First-principles data

We ran HSE06 fit to orders, Monte Carlo on VPS3 (#12) (transition: Néel) and found that its Néel temperature TN from a fit to HSE06 energies of magnetic orderings is 296 K.
When Hg2Zn3O5 (#5) is calculated with r²SCAN+rVV10, the average volume per atom is 14.1 A^3/atom.
When the (010) Mn3AgAsTe2 surface (#44) is calculated with r²SCAN+rVV10, the surface energy is 0.65 J/m^2.
We ran r2SCAN on Co4NiIr5 (#10) and found that its net spin moment is 1.01 Bohr magnetons per atom.
When Zr2GeO2 (#2) is calculated with r2SCAN, the net spin moment is 0.00 Bohr magnetons per atom.
When Al3RhO6 (#146) is calculated with r2SCAN, the modulus of rigidity (G) is 138 GPa and the modulus of elasticity in tension is 349 GPa.
When the (210) surface of NbV5In2 (P-4m2) is calculated with r2SCAN, the surface energy is 1.94 J/m^2.
When TaMn2AlC2 (#194) (double counting: fixed, bands: r2scan, kelvin: 600) is calculated with r²SCAN+DMFT at 600 K with a fixed double counting, the share of the density of states projected onto magnetic ions at the poorer gap edge in dynamical mean-field theory (0 if there is no gap or a wide band sets it) is 0.00 %.